Calculated properties

When SrCa3Sn2O8 [Pm] is calculated with DFT-HSE06, the a-axis lattice constant is 5.818 Å, the lattice parameter b is 3.283 Å, the lattice parameter c is 9.858 Å, the crystal density is 5.055 g/cc, the avg. NN distance rNN is 2.159 Å and the conventional unit cell angle β is 90.18 °.
When Al3CuRu2 [P2/m, #10] is calculated with DFT-r2SCAN, the a-axis lattice constant is 4.128 Å, the lattice parameter b is 3.051 Å, the lattice parameter c is 6.574 Å, the crystal density is 7.319 g/cc, the avg. NN distance rNN is 2.537 Å and the average distance between Cu and its 14 nearest neighbours is 2.744 Å.
When silicon monotelluride [Cmc21, #36] is calculated with r2SCAN+rVV10, the a-axis lattice constant is 3.840 Å, the lattice parameter b is 14.72 Å, the lattice parameter c is 4.065 Å, the crystal density is 4.500 g/cc and the avg. NN distance rNN is 2.454 Å.
When Au2BrI [P-421m] (-1% uniaxial strain along [110]) is calculated with r2SCAN+D3(BJ), the a-axis lattice constant is 4.229 Å, the lattice parameter c is 13.31 Å, the crystal density is 8.381 g/cc, the avg. NN distance rNN is 2.521 Å, the shortest center-to-vertex distance in the I coordination polyhedron is 2.614 Å and the maximum first-shell bond length around iodine is 2.615 Å.